Computed values

non-crystalline InGaZnO4, Zn atom (bonded to 3 O and 1 H; to 4 O without the defect; 1.74 Å from the defect) at interstitial H (charge -1; as H on metal; nearest metals Ga at 1.7 Å, Zn at 1.7 Å, Ga at 3.0 Å, In at 3.3 Å and Ga at 3.4 Å) by DFT-r2SCAN (remark: not checked against measurements; a learned potential made the glass; the structure isn't a minimum in HSE06; usually not the lowest form at this charge; without the cell's charged background, about 0.2 eV higher per unit of positive charge; with the core hole its sign may differ) -> initial-state zinc 1s core-electron binding energy minus its mean value in the film without defects 0.61 eV, initial-state Zn 1s core-level binding energy shift relative to the same atom in the defect-free structure 0.16 eV
amorphous In-Zn oxide (In:Zn = 1:3), Zn atom (bonded to 4 O; 3.67 Å from the defect) at interstitial H (charge +1; as a hydroxyl; nearest metals Zn at 2.1 Å, Zn at 2.4 Å, In at 2.6 Å, In at 2.7 Å and Zn at 2.7 Å) by DFT-r2SCAN (remark: not checked against measurements; a learned potential made the glass; includes a lasting rearrangement of the glass; without the cell's charged background, about 0.2 eV higher per unit of positive charge; with the core hole its sign may differ) -> initial-state zinc 1s core-electron binding energy minus its mean value in the film without defects -0.12 eV, initial-state Zn 1s core-level binding energy shift relative to the same atom in the defect-free structure 0.04 eV